{"formula": "SiO2 film on (11-20)-oriented 4H-SiC", "case": "Si atom (bonded to 3 C at 1.90 to 1.96 Å and 1 Si at 2.52 Å; 2.2 Å from the defect's centre; 0.6 Å into the 4H-SiC from the interface) at an O vacancy with added H (charge -1; 0.8 Å into the amorphous SiO2 from the interface) in a stack", "xc": "PBEsol ΔSCF on HSE06 geometries", "remark": "atoms' shifts narrowly missed their lab check; one small model of the interface; its carriers may lie in a trap of the stack's own; the passivant doesn't stay bonded at the defect; the frozen core made Si's shifts 12% too large in test molecules", "shift in the silicon 2p core-electron binding energy from its mean inside the pristine 4H-SiC [eV]": -0.51, "Si 2p initial-state shift with respect to the average binding energy in the interior of the 4H-SiC without the defect [eV]": -0.44, "Si 2p final-state shift with respect to the mean line in the interior of pristine 4H-SiC [eV]": -0.07}
{"formula": "Si4O5N2 on Si(001)", "case": "Si atom (bonded to 3 O at 1.64 to 1.66 Å and 1 Si at 2.48 Å; 1.3 Å from the defect's centre; 4.2 Å into the amorphous Si4O5N2 from the interface) at an O vacancy (charge 0; 4.2 Å into the amorphous Si4O5N2 from the interface) in a stack", "xc": "HSE06 ΔSCF", "remark": "atoms' shifts narrowly missed their lab check; one small model of the interface; the frozen core made Si's shifts 12% too large in test molecules", "XPS binding-energy shift of Si 2p from the same atom's defect-free value [eV]": -0.58}
{"formula": "4H-SiC", "case": "Pt at an interstitial site, 4H polytype, charge 0, atom: Si with 3 C at 1.79 to 2.05 Å and 1 Pt at 2.13 Å, 2.1 Å from the defect", "xc": "r2SCAN ΔSCF", "remark": "such values missed their lab check; the frozen core may make Si's shifts 10 to 20% too large", "Si 2p core-level shift relative to the same site in the perfect crystal [eV]": -0.27, "Si 2p core-level shift with respect to the site-averaged pristine bulk value [eV]": -0.29, "initial-state Si 2p binding-energy shift with respect to the corresponding site in the pristine crystal [eV]": 0.10, "final-state term of the Si 2p CLS (referenced to the equivalent site in the defect-free bulk) [eV]": -0.37}
{"formula": "HfO2/Si(001)", "case": "Si atom (bonded to 1 N at 1.83 Å and 3 Si at 2.34 to 2.47 Å; bonded to the added N; 1.7 Å into the Si from the interface) at a Si dangling bond (backed by three Si) with N in place of the Si (charge 0; 1.0 Å into the Si from the interface) in a stack", "xc": "PBEsol ΔSCF on HSE06 geometries", "remark": "atoms' shifts narrowly missed their lab check; one small model of the interface; the frozen core made Si's shifts 12% too large in test molecules", "binding-energy shift of the Si 2p photoemission line from its mean position in the defect-free Si interior [eV]": 0.84, "initial-state term of the Si 2p XPS chemical shift, measured from the mean peak position within the Si layer of the defect-free model [eV]": 0.81, "ΔBE(Si 2p), final-state term, w.r.t. mean line inside defect-free Si [eV]": 0.03}
{"formula": "pseudomorphic Si0.5Ge0.5 layer on the Si(001) substrate", "case": "Si atom (bonded to 2 Si at 2.33 to 2.35 Å and 2 Ge at 2.39 to 2.42 Å; 3.9 Å from the defect's centre; 4.8 Å into the Si0.5Ge0.5 from the interface) at a Si vacancy (charge 0; 7.7 Å into the Si0.5Ge0.5 from the interface) in a stack", "xc": "HSE06 ΔSCF", "remark": "atoms' shifts narrowly missed their lab check; one small model of the interface; the frozen core made Si's shifts 12% too large in test molecules", "XPS binding-energy shift of Si 2p from the same atom's defect-free value [eV]": -0.14}
{"formula": "HfO2/SiO2 on Si(001) (model 2)", "case": "Si atom (bonded to 1 F at 1.59 Å, 1 O at 1.63 Å and 2 Si at 2.32 to 2.33 Å; bonded to the added F; 0.6 Å into the Si from the Si/SiO2 interface at the channel's lower face) at a Si dangling bond (backed by two Si and one O) with added F (charge 0; at the Si/SiO2 interface at the channel's lower face) in a stack", "xc": "r2SCAN ΔSCF on HSE06 geometries", "remark": "atoms' shifts narrowly missed their lab check; one small model of the interface; the frozen core made Si's shifts 12% too large in test molecules", "XPS binding-energy shift of Si 2p from the same atom's defect-free value [eV]": 0.82}
{"formula": "hexagonal La2O3", "sg": "P-3m1", "case": "Si–Ge defect pair (Si_La–Ge_La), charge 0, atom: Si with 4 O at 1.64 to 1.67 Å, part of the defect", "xc": "r2SCAN ΔSCF", "remark": "such values missed their lab check; the frozen core may make Si's shifts 10 to 20% too large", "Si 2p binding energy minus that of silicon substituting for lanthanum in charge state +1 [eV]": -0.36, "initial-state contribution to the Si 2p core-level shift relative to substitutional Si on the La site in charge state +1 [eV]": -0.34, "final-state relaxation contribution to the Si 2p BE shift (reference: Si on the La sublattice at charge +1) [eV]": -0.02}
{"formula": "SiO2/Si(110)", "case": "Si atom (bonded to 1 P at 2.34 Å and 3 Si at 2.35 to 2.40 Å; bonded to the added P; 0.8 Å into the Si from the interface) at a Si dangling bond (backed by two O and one Si) with P in place of the Si (charge 0; 1.5 Å into the amorphous SiO2 from the interface) in a stack", "xc": "HSE06 ΔSCF", "remark": "atoms' shifts narrowly missed their lab check; one small model of the interface; the frozen core made Si's shifts 12% too large in test molecules", "XPS binding-energy shift of Si 2p from the same atom's defect-free value [eV]": 0.07}
{"formula": "Si3N4 on the polar faces of Al0.25Ga0.75N", "case": "Si atom (bonded to 3 N at 1.76 to 1.86 Å and 1 Si at 2.48 Å; 1.8 Å from the defect's centre; 4.7 Å into the amorphous Si3N4 from the interface at the metal face (0001) of Al0.25Ga0.75N) at an N vacancy (charge -1; 5.3 Å into the amorphous Si3N4 from the interface at the N face (000-1) of Al0.25Ga0.75N) in a stack", "xc": "HSE06 ΔSCF", "remark": "atoms' shifts narrowly missed their lab check; one small model of the interface; the frozen core made Si's shifts 12% too large in test molecules", "ΔEB(Si 2p) referenced to the average line position inside the a-Si3N4 layer without the defect [eV]": -1.89}
{"formula": "a-HfO2/a-SiO2 stack", "case": "Si atom (bonded to 3 O at 1.67 to 1.70 Å and 1 Hf at 2.79 Å; 2.8 Å from the defect's centre; 0.9 Å into the amorphous SiO2 from the interface) at an O vacancy with added H (charge -1; 1.6 Å into the amorphous HfO2 from the interface) in a stack", "xc": "r2SCAN ΔSCF on HSE06 geometries", "remark": "atoms' shifts narrowly missed their lab check; one small model of the interface; includes a wider rearrangement of the stack; atoms move off their sites; the frozen core made Si's shifts 12% too large in test molecules", "ΔEB(Si 2p) referenced to the average line position inside the a-SiO2 layer without the defect [eV]": -2.10}
{"formula": "a-Hf0.5Zr0.5O2/a-SiO2 stack", "case": "Si atom (bonded to 1 H at 1.43 Å and 3 O at 1.60 to 1.64 Å; bonded to the added H; 3.0 Å into the amorphous SiO2 from the interface) at interstitial H (charge -1; 2.5 Å into the amorphous SiO2 from the interface) in a stack", "xc": "PBEsol ΔSCF on HSE06 geometries", "remark": "atoms' shifts narrowly missed their lab check; one small model of the interface; the frozen core made Si's shifts 12% too large in test molecules; not converged with the cell's size", "ΔEB(Si 2p) referenced to the average line position inside the a-SiO2 layer without the defect [eV]": -1.01, "ΔE_init(Si 2p) relative to the mean binding energy inside defect-free a-SiO2 [eV]": -0.84}
{"formula": "SiO2/Si3N4", "case": "Si atom (bonded to 3 N at 1.79 to 2.07 Å; 3.5 Å from the defect's centre; 6.2 Å into the amorphous Si3N4 from the other interface) at an N vacancy (charge -3; 4.6 Å into the amorphous Si3N4 from the interface) in a stack", "xc": "HSE06 ΔSCF", "remark": "atoms' shifts narrowly missed their lab check; one small model of the interface; atoms move off their sites; the frozen core made Si's shifts 12% too large in test molecules; not converged with the cell's size", "XPS binding-energy shift of Si 2p from the same atom's defect-free value [eV]": -3.25}